DFT results

Q: What does transition-state theory on HSE06-D3(BJ)//r²SCAN+rVV10 give for isopropoxodimethylaluminium adsorbed on a full inhibitor layer of (dimethylamino)trimethylsilane (bound by SiMe3(NMe2) + H* → SiC3H9* + C2H7N; 2.8 per nm²) on amorphous SiO2 with 4.1×10¹⁴ OH/cm² (1.45 nm² supercell, gas pressure 10 Pa) (remark: not checked against measurements; one patch of a glass that a learned potential made; the slab has a lower form; with estimated vibrations)?
A: The log10 of the equilibrium site occupancy (fraction of sites) by the intact molecule at 250 °C, neglecting reactions is -7.6.